Calculations on CdK₂S₄Si [C2, monoclinic] with r2SCAN meta-GGA yield a ΔHf of -1.17 eV per atom. Calculations on Ag₂CdS₄ [I4₁/a, tetragonal] with r2SCAN meta-GGA yield a mean atomic volume of 20.2 Å³ per atom. Calculations on BrI₂ [C2, monoclinic] with HSE06+D3 (remark: doubtful: it relaxed to a cell whose proportions differ from the given one's by over 8%) yield a lowest zone-center optical phonon frequency (negative if imaginary) of 19.46 cm⁻¹. Calculations on HRb [R3m, rhombohedral] with r2SCAN meta-GGA yield a lowest zone-center optical phonon frequency (negative if imaginary) of 47.27 cm⁻¹, a mean electronic dielectric constant ε∞ of 2.655, a n∞ (orientational average) of 1.630 and an optical anisotropy Δn (ne − no) of 0.013. Calculations on Cd₂GaNaO₄ [I4̄2m, tetragonal] (lattice fixed to that of AgCd₂GaO₄) with optB86b-vdW yield a calculated band gap Eg of 1.02 eV. Experiment gives CSi (phase not stated) at ambient pressure a band gap of 2.9 eV. With WC, we obtain for CSi [Imm2, orthorhombic] (pressure: 4 GPa) a calculated band gap Eg of 0.19 eV. With mTASK, we obtain for H5NCl2 [Imm2] a me* of 0.72 m_0. Calculations on CoInTi₂ [F4̄3m, cubic] with DFT-LDA yield a ΔHf of -0.11 eV per atom. With HSE06 hybrid DFT, we obtain for Pb2CdS2Se [P-3m1] (at 3 GPa) a calculated band gap Eg of 1.04 eV. Calculations on Sr2ZnO3 [Immm] with r2SCAN meta-GGA (remark: doubtful) yield a me* of 0.41 m_0. Calculations on L21 GeNi₂Zn with SOGGA yield a ΔHf of -0.33 eV per atom. With optPBE-vdW, we obtain for AuClINa [R3m, rhombohedral] (remark: without LO-TO splitting) a highest Γ-point phonon frequency of 283 cm⁻¹. Calculations on Ag₂BiGaSe₄ [I4̄, tetragonal] with EV93 yield a mean electronic dielectric constant ε∞ of 8.144 and a n∞ (orientational average) of 2.854. Calculations on TiNiAl2 [Cmcm] with GGA-PBEsol yield a DOS within ~0.2 eV of EF of 0.573 states/eV per atom, an isotropic shear modulus μ (Hill approximation) of 70.22 GPa, a Hill-averaged Young's modulus of 180.0 GPa, a νH of 0.281, an isotropic aggregate VP of 7.016 km/s and a speed of sound (shear waves, polycrystal) of 3.870 km/s. With GGA-PBEsol, we obtain for BeSe₂Te₃Zn₄ [Cm, monoclinic] (pressure: 2 GPa) (remark: without LO-TO splitting) a highest Γ-point phonon frequency of 502 cm⁻¹. With HSE06 hybrid DFT, we obtain for InMgPt₂ [I4/mmm, tetragonal] (biaxial ε∥ = -1.5%, (001) plane) a mean atomic volume of 16.2 Å³ per atom. With r2SCAN meta-GGA, we obtain for CN₃V₂W₂ [Pmm2, orthorhombic] a ΔHf of -0.61 eV per atom. Experiment gives unstrained MgO3Si (enstatite, Pbca) a density of 3.209 g/cm³ (298 K, given as specific gravity). With HSE06 hybrid DFT, we obtain for high-pressure clinoenstatite (MgO₃Si) [C2/c, monoclinic] (biaxial ε∥ = -2.25%, (001) plane) a lattice parameter a of 9.214 Å, a unit-cell parameter b of 8.654 Å, a lattice parameter c of 5.025 Å, a crystallographic density Dx of 3.398 g/cm3, a mean distance to the closest neighbouring atom of 1.691 Å and a shortest center-to-vertex distance in the O coordination polyhedron of 1.580 Å. With r2SCAN meta-GGA, we obtain for Cu2CdSnSTe3 [Cm] (at 2 GPa) a maximum distance from Cu to its first-shell neighbors of 2.262 Å and a volume change of -3.391 %. With r2SCAN meta-GGA, we obtain for GdOSi [C2/m, monoclinic] (+2% axial strain along [112̄0] at fixed cross-section) a highest zone-center phonon frequency of the computed cell of 486.9 cm⁻¹, a highest spin moment of any atom of 6.910 Bohr magnetons, an E_strained − E_unstrained of 4.462 meV atom⁻¹ and a uniaxial tensile stress (negative in compression) of 3.950 GPa. With WC, we obtain for AgHf₄N₂Sn [P6̄m2, hexagonal] a DOS within ~0.2 eV of EF of 0.401 states/eV per atom. With PET-OMAD-S (machine-learned potential), we obtain for AlBeGaSe₄ [I4̄, tetragonal] (biaxial ε∥ = -1.6%, (001) plane) (remark: without LO-TO splitting) a highest Γ-point phonon frequency of 492 cm⁻¹. Calculations on Br₆Cu₂Te [R3̄, rhombohedral] (uniaxial strain ∥ [11̄00]: +1.2%) with optPBE-vdW yield a calculated band gap Eg of 1.13 eV. With r2SCAN meta-GGA, we obtain for BaCaZn2Ge2 [P-3m1] a DOS within ~0.2 eV of EF of 0.165 states/eV per atom.